DFT results

Crystal & System & Functional & Maximum C-Mn-O angle [°] \\
\hline
gaseous Mn(OH)(CO)3⁻ & doublet, anion of: tricarbonyl(hydroxo)manganese & ωB97X-D3(BJ) & 139 \\